Computed values

[r²SCAN] In2P2S2Te5Se [P1], +0.5% strain applied along the [010] axis: minimum optical phonon frequency ω_min at the Γ point (imaginary modes negative) = 29.47 cm⁻¹
[HSE06] MgTaPd6 [P4/mmm]: mean atomic volume = 15.2 Å³ per atom
[HSE06] SrMg4Sc [F-43m], +2.4% strain along the [110] axis, no transverse cell relaxation (remark: without LO-TO splitting): maximum zone-center phonon frequency (no LO-TO splitting) = 308 cm⁻¹
[LDA] AgIn3P2Te2 [P-4m2]: VRH shear modulus G = 21.15 GPa, VRH Young's modulus = 56.69 GPa, elastic stiffness c11 = 91.48 GPa, elastic stiffness c12 = 35.35 GPa, elastic stiffness c13 = 49.74 GPa, elastic stiffness c33 = 79.93 GPa
[HSE06] ScIn2GaN4 [Pmm2]: computed electronic band gap = 1.33 eV
[GAM] WGeSi [Fdd2]: formation energy = -0.41 eV atom⁻¹
[r2SCAN+D3(BJ)-ATM] AlGaSe5 [I-4], at a pressure of 1 GPa: computed electronic band gap = 1.94 eV
[PET-OMAD-S+D3(BJ) (machine-learned potential)] In2GaAlP4 [R3m]: mean atomic volume = 22.2 Å³ per atom
[TASK] YScNb2O8 [P2]: direction-averaged hole mass mh (harmonic mean) = 1.937 m₀
[TASK] Cs2SrMnI6 [Fm-3m] (remark: doubtful): effective mass of electrons = 1.98 m₀
[MACE-MPA-0 (machine-learned potential)] Ta4AlC2As [P-6m2]: minimum optical phonon frequency ω_min at the Γ point (imaginary modes negative) = 56.96 cm⁻¹
[r2SCAN+rVV10+SOC] Pb2Zn3S2Se3 [R3m] (remark: doubtful: it includes the strain energy of another functional's geometry): formation energy = -0.63 eV atom⁻¹
[GW (G0W0@HSE06)] NaAg3TiS4 [P-43m]: computed electronic band gap = 2.73 eV
[HSE06] Ti2PtPdIn2 [P-6m2]: bulk modulus B = 148 GPa
[HSE12s+SOC] Ti4Al3 [P6/mmm]: computed electronic band gap = 0.00 eV
[PET-OMat-S (machine-learned potential)] SrCu2In2 [I4/mmm]: minimum optical phonon frequency ω_min at the Γ point (imaginary modes negative) = 73.82 cm⁻¹
[HSE06] aluminum monoxycarbide [I-42d]: computed minimum vertical band gap = 3.300 eV
[r2SCAN+D3(BJ)] NbSnS2Se2 [P-3m1]: mean atomic volume = 22.4 Å³ per atom
[r²SCAN] ZnCd4SSeTe3 [Cm] (remark: without LO-TO splitting): maximum zone-center phonon frequency (no LO-TO splitting) = 260 cm⁻¹
[GGA-PBEsol] Ga3AlSbAs3 [Pm]: bulk modulus B = 65 GPa
[HSE03] LaNiGa5 [P4/mmm] (remark: without LO-TO splitting): maximum zone-center phonon frequency (no LO-TO splitting) = 216 cm⁻¹
[LDA] ZrTi2Co6Ge3 [Immm]: net magnetic moment μ = 0.40 Bohr magnetons per atom
[LDA] MgLaPd2 [R-3m]: DOS within ~0.2 eV of EF = 0.469 states/eV per atom, mean Fermi velocity ⟨vF⟩ = 5.127 10⁵ m/s
[GGA-PBEsol] vanadium monohydride [Cccm], cell parameters taken from TaH: electrical resistivity at 300 K = 42.7 μΩ-cm
[r²SCAN] WCu4 [I4/mmm]: DOS within ~0.2 eV of EF = 0.393 states/eV per atom, intraband plasma frequency ωp (isotropic average) = 6.364 eV, ωp (basal plane) = 7.151 eV, free-carrier plasma energy in the c direction = 4.386 eV, direction-averaged resistivity scaling figure of merit (ρ0λ) = 9.736 10⁻¹⁶ Ω m², (ρλ)_ab = 7.883 10⁻¹⁶ Ω m²
[GGA-PBEsol] K2HgSiSe4 [I-42m], -2.4% strain applied along the [001] axis: mean atomic volume = 26.2 Å³ per atom
[r²SCAN] AlBN2 [R3m], +1.6% uniaxial strain along [0001]: lattice parameter a = 2.846 Å, cell length c = 14.19 Å, density = 3.293 g/cm³, mean NN distance = 1.652 Å, minimum first-shell coordination distance d_min of Al = 1.806 Å, largest Al–ligand distance in the first coordination shell = 1.898 Å
[BEEF-vdW] Au2ZnSnS3Te [Cm], cell parameters taken from Au2CdSnS3Te: computed electronic band gap = 0.00 eV
[GGA-PBEsol] Rb4K4Se3S [Pm]: effective mass of electrons = 0.27 m₀
[GGA-PBEsol] PdAuZn [Cm] (remark: without LO-TO splitting): maximum zone-center phonon frequency (no LO-TO splitting) = 199 cm⁻¹
[LDA] Hf2Ta2C3N [Pmmm] (remark: doubtful: it includes the strain energy of another functional's geometry): formation energy = -1.10 eV atom⁻¹
[r²SCAN] monoclinic hafnium molybdate [C2/c], +2% biaxial strain parallel to (001), zero out-of-plane strain: E_strain = 8.218 meV/atom, mean in-plane stress (negative in compression) = 4.858 GPa